Simulation summary

Ta2NbAsP2 (Amm2, No. 38), (010) face, thickness t = 10.0 Å
functional: vdW-DF
electronic DOS in a window of about ±0.2 eV centered on the Fermi energy: 0.335 states/eV per atom

RuRh4Al5 (P4/mmm, No. 123), (110) face, thickness t = 8.4 Å
functional: r2SCAN+SOC
electronic DOS in a window of about ±0.2 eV centered on the Fermi energy: 0.473 states/eV per atom

ordered Ta0.6Nb0.4C (Immm, No. 71), (010) face, thickness t = 8.9 Å
functional: optPBE-vdW
electronic DOS in a window of about ±0.2 eV centered on the Fermi energy: 0.331 states/eV per atom

Au4InSnSb2 (I4/mmm), (100) surface, 14.1 Å film
functional: DFT-r2SCAN
remark: doubtful
electronic DOS in a window of about ±0.2 eV centered on the Fermi energy: 0.465 states/eV per atom

ZrPd2Zn2, slab cut parallel to the (100) plane, thickness: approx. 11 Å, indexing: ordered cell
functional: TM
electronic DOS in a window of about ±0.2 eV centered on the Fermi energy: 0.699 states/eV per atom

Ru3Pt5 (P4/mmm), (110) surface, 3.8 Å film
functional: DFT-HSE06
remark: doubtful
electronic DOS in a window of about ±0.2 eV centered on the Fermi energy: 0.724 states/eV per atom

MnAu2Ga (Fm-3m, No. 225)
functional: DFT-PBEsol
electronic DOS in a window of about ±0.2 eV centered on the Fermi energy: 0.404 states/eV per atom
average vF: 7.846 10⁵ m/s
spin polarization near EF: -20.88 %
elastic stiffness coefficient c11: 128.5 GPa
elastic stiffness coefficient c12: 134.3 GPa
elastic stiffness coefficient c44: 45.26 GPa

NbCoSi (P4/nmm, No. 129), (001) face, thickness t = 18.5 Å
functional: DFT-PBEsol
electronic DOS in a window of about ±0.2 eV centered on the Fermi energy: 0.500 states/eV per atom

Sc2NiIn2Sn4 (Cmmm, No. 65), (110) face, thickness t = 12.4 Å
functional: DFT (LDA)
electronic DOS in a window of about ±0.2 eV centered on the Fermi energy: 0.511 states/eV per atom

Ta5Rh4Pt (P4/mmm, No. 123), (101) face, thickness t = 5.6 Å
functional: DFT-PBEsol
electronic DOS in a window of about ±0.2 eV centered on the Fermi energy: 1.057 states/eV per atom

Nb5Mo (Cmmm, No. 65), (010) face, thickness t = 13.7 Å
functional: DFT (LDA)
electronic DOS in a window of about ±0.2 eV centered on the Fermi energy: 1.139 states/eV per atom

SnAs (I4mm, No. 107), (100) face, thickness t = 4.0 Å
functional: DFT-r2SCAN
electronic DOS in a window of about ±0.2 eV centered on the Fermi energy: 1.114 states/eV per atom

Pd2AuBi, slab cut parallel to the (110) plane, about 9 Å thick, with platinum in place of the outermost gold
functional: DFT-HSE06
remark: doubtful
electronic DOS in a window of about ±0.2 eV centered on the Fermi energy: 0.344 states/eV per atom

Ca2Mg5Y (I4/mmm), (100) surface, 5.3 Å film
functional: DFT (LDA)
electronic DOS in a window of about ±0.2 eV centered on the Fermi energy: 0.954 states/eV per atom

Mg3Hf3Zr (P63/m, No. 176), (0001) face, thickness t = 9.9 Å
functional: DFT-r2SCAN
electronic DOS in a window of about ±0.2 eV centered on the Fermi energy: 0.943 states/eV per atom

Hf2AlN (R-3m, No. 166)
functional: DFT-HSE06
electronic DOS in a window of about ±0.2 eV centered on the Fermi energy: 0.285 states/eV per atom
average vF: 6.123 10⁵ m/s